When a (110)-oriented surface of Ba$_3$Ag$_4$Sn$_2$ (C2/m, no. 12) (8.9 Å slab) is calculated with DFT-HSE06, the average DOS within approximately ±0.2 eV of the Fermi level is 0.594 states/eV per atom.
We ran DFT-r2SCAN on neutral indium on the aluminum site (site 1 of 4) in In$_2$Al$_4$N$_3$P$_3$ (P1, no. 1) (cell size N$_{atoms}$ = 24) and found that its displacement d$_{max}$ of the most displaced host atom is 0.187 Å.
We ran r2SCAN+D4 on a (0001)-oriented surface of sodium bismuthide (P$\bar{3}$c1, no. 165) (14.4 Å slab) and found that its E$_{surf}$ is 0.30 J/m².
We ran r2SCAN+D4 on Ag3PO3 (R3c) and found that its hole conductivity effective mass (directional harmonic mean) is 0.597 m0.
When a neutral indium monovacancy (next to 11 In and 1 Sr) in SrIn$_8$ (I4/mmm, no. 139) (27-atom host supercell, In-rich regime) is calculated with DFT (LDA) (remark: doubtful: it includes the strain energy of another functional's geometry), the E$_{form}$ is 0.53 eV.
When Hg substituting for In in Mg3La3AuIn2 (P31m) (1 in 12) is calculated with DFT-HSE06, the average DOS within approximately ±0.4 eV of the Fermi level is 0.694 states/eV per atom.
We ran DFT (LDA) on a (110)-oriented surface of YScZnIn (F$\bar{4}$3m, no. 216) (10.0 Å slab) and found that its average DOS within approximately ±0.2 eV of the Fermi level is 1.006 states/eV per atom.
When ZrRu$_{17}$ (C2/m, no. 12) (pair in the middle configuration) is calculated with DFT-r2SCAN, the average DOS within approximately ±0.4 eV of the Fermi level is 0.849 states/eV per atom.
When a neutral Te vacancy (site 5 of 5) in Cd2Zn4SeTe5 (P1) (24-atom cell) is calculated with MS-B86bl, the theoretical largest energy gap near the Fermi level is 1.087 eV and the theoretical HOMO-LUMO gap is 1.087 eV.
When a neutral nitrogen monovacancy in TiMoCN (P6$_3$mc, no. 186) (32-atom supercell, referenced to the pure elements) is calculated with DFT-r2SCAN, the E$_{form}$ is 2.32 eV.
We ran rev-vdW-DF2+SOC on an arsenic atom occupying a nitrogen lattice site in SiN$_2$ (Pa$\bar{3}$, no. 205) (substitution level 1/16) and found that its theoretical largest energy gap near the Fermi level is 3.362 eV and its theoretical HOMO-LUMO gap is 3.362 eV.
When Zr$_3$S$_5$Se (P1, no. 1) is calculated with HSE06+D3(BJ), the theoretical largest energy gap near the Fermi level is 1.516 eV and the theoretical HOMO-LUMO gap is 1.516 eV.
When AgAuSb$_2$Te$_2$ (Cm, no. 8) is calculated with HSEsol+SOC, the theoretical E$_{gap}$ is 0.00 eV.
When a (11$\bar{2}$0)-oriented surface of V$_2$RhC (R3m, no. 160) (5.7 Å slab) is calculated with BEEF-vdW, the average DOS within approximately ±0.2 eV of the Fermi level is 0.979 states/eV per atom.
We ran DFT-PBEsol on KTlCu2Cl4 (I222) and found that its static dielectric constant is 10.1.
We ran DFT-r2SCAN on a copper atom occupying an iron lattice site in Ba$_3$Fe$_2$InO$_9$ (P$\bar{3}$m1, no. 164) (substitution level 1/4) and found that its lattice parameter a is 5.671 Å, its cell parameter along the c axis is 6.979 Å, its avg. dopant–NN distance (6 neighbors) is 2.038 Å and its relative variation of the volume per atom is 0.491 %.
When a phosphorus atom occupying a gallium lattice site in hexagonal gallium telluride (P6$_3$/mmc, no. 194) (25% P-doped) is calculated with SOGGA, the theoretical HOMO-LUMO gap is 0.000 eV.
We ran TASK on a bismuth atom occupying a silver lattice site in monoclinic silver carbonate (substitution level 1/12) and found that its theoretical largest energy gap near the Fermi level is 1.364 eV and its theoretical HOMO-LUMO gap is 1.364 eV. When undoped Ag2CO3 (monoclinic, P21/m) is measured, the band gap is 2.5 eV.
We ran DFT-HSE06 on Cd2SnSiAs4 (I-4) and found that its theoretical largest energy gap near the Fermi level is 0.842 eV and its theoretical HOMO-LUMO gap is 0.842 eV.
We ran DFT-HSE06 on Ti$_8$C$_3$N$_5$ (P$\bar{1}$, no. 2) and found that its average DOS within approximately ±0.4 eV of the Fermi level is 0.277 states/eV per atom.
When CaSn$_2$Br$_6$ (C2/m, no. 12) is calculated with rVV10, the lowest ω$_{opt}$(Γ) (< 0 if imaginary) is 10.84 cm-1.
When a (110)-oriented surface of Sc$_3$Zn$_2$Ga (P4/mmm, no. 123) (7.0 Å slab) is calculated with DFT-PBEsol, the WF is 3.99 eV.
When a (110)-oriented surface of RuIrCu (P4/nmm, no. 129) (7.6 Å slab) is calculated with DFT-HSE06, the WF is 4.98 eV.
We ran DFT-PBEsol on a neutral Si-on-Sn antisite (next to 1 Ge, 2 Si and 1 Sn) in Si4GeSn3 (Pmm2) (32-atom cell) and found that its average DOS within approximately ±0.4 eV of the Fermi level is 0.089 states/eV per atom.